Simulation summary

| Formula | Symmetry | Case | Functional | Result | experimental value |
|---|---|---|---|---|---|
| orthorhombic SrCaHf2O6 | Imm2 | - | evGW0@r2SCAN | theoretical E_g (direct) 6.304 eV | - |
| rhombohedral CsClF6 | R-3 | (0001)-plane biaxial strain: +1.6%, cell clamped out of plane | DD-RSH-CAM+SOC | theoretical E_g (direct) 7.107 eV | - |
| cubic Sr6ZrO8 | Fm-3m | under uniaxial strain of +1.5% in the [111] direction | HSE | theoretical E_g (direct) 5.243 eV | - |
| trigonal Cs4Sn3PbSb4 | P3m1 | under biaxial strain of -2.4% in the (10-10) plane | HSE | theoretical E_g (direct) 0.631 eV; total energy per atom referenced to zero strain 5.735 meV per atom; mean in-plane stress σ_∥ (positive = tensile) -0.925 GPa | - |
| rhombohedral KClF2 | R-3m | - | GGA-PBEsol | theoretical E_g (direct) 3.341 eV | - |
| Ba4TeSe3 | R-3m | - | HSE | theoretical E_g (direct) 2.792 eV | - |
| tetragonal In2Ga3P5 | I-4m2 | - | HISS+SOC | theoretical E_g (direct) 2.267 eV | Ga0.6In0.4P (alloy, F-43m): optical gap 1.85 eV (continuous film 3-3.5 nm thick on GaP(111), ion-implanted and annealed, light absorption edge extrapolation) |
| rhombohedral Ca3Zn3BiP2H3 | R3 | - | DD-RSH-CAM | theoretical E_g (direct) 2.570 eV | - |
| rhombohedral Mg2LaTaO6 | R-3 | - | DD-RSH-CAM+SOC | theoretical E_g (direct) 7.373 eV | - |
| monoclinic Rb2YScSe4 | P2/m | under uniaxial strain of -1.2% in the [001] direction | evGW@r2SCAN | theoretical E_g (direct) 3.844 eV | - |
| tetragonal CdHfN2 | I-42d | lattice parameters set to ZnHfN2 values | DD-RSH-CAM | theoretical E_g (direct) 4.087 eV | - |
| In2GaAlN4 | P-42m | -3% biaxial strain in the (001) plane | PBEsol+D3(BJ) | theoretical E_g (direct) 0.784 eV | - |
| Cs2AgBiCl6 double perovskite | - | (001)-plane biaxial strain: -2.4%, cell clamped out of plane | mBEEF | theoretical E_g (direct) 3.151 eV | - |
| triclinic GaAsSSe3 | P1 | lattice parameters set to InAsSSe3 values | r2SCAN0 | theoretical E_g (direct) 3.382 eV | - |
| trigonal GaAl5SbAs5 | P3m1 | under biaxial strain of -3% in the (0001) plane | GW (G₀W₀@HSE06) | theoretical E_g (direct) 1.538 eV | - |
| tetragonal Mg2Cd3ZnS6 | P-4m2 | - | GGA-PBEsol | theoretical E_g (direct) 1.762 eV | - |